- bare tungsten(110), reaction TaCl5 → TaCl5* (between the inhibitors) at a full inhibitor layer of (dimethylamino)trimethylsilane (bound by SiMe3(NMe2) → SiC5H14N* + ½ H2; 2.0 per nm²), in-plane cell area 1.48 nm²: r2SCAN+rVV10 (remark: not checked against measurements; the inhibitors move aside, over an unknown barrier) E(adsorbed products) − E(separated reactants) -3.51 eV